SOGGA gives delta-AuSn (+1% strain along the [11-20] axis, no transverse cell relaxation) a lowest zone-center optical phonon frequency (negative if imaginary) of 53.85 cm⁻¹.
r²SCAN gives monoclinic Cs2KLa3Te6 (space group C2/m) (lattice fixed to that of Cs2KAc3Te6) a static ε_r of 13.8.
HISS predicts that cubic ZrPtCoAl (space group F-43m) (remark: not the ground state) has a magnetic moment per atom of 0.50 μB/atom.
r²SCAN predicts that monoclinic BaAg2SiS2Te2 (space group C2) ((001) plane strained biaxially by +1.6%) has an energy difference ΔE with respect to the unstrained lattice of 1.797 meV per atom and a mean in-plane stress σ_∥ (positive = tensile) of 0.640 GPa.
r²SCAN predicts that SrAl2S2Se2 (space group Cccm) has a computed E_g^dir of 4.022 eV.
r²SCAN predicts that Mo3Co (space group Pm-3n) (remark: doubtful) has a formation energy of 0.10 eV per atom.
PET-OMAD-S+D3(BJ) (machine-learned potential) gives Ca2AsPS6 (space group R3) a bulk modulus B_0 of 31 GPa.
evGW0@PBEsol predicts that monoclinic AlIn2B2As5 (space group Cm) has a computed band-gap energy of 0.81 eV.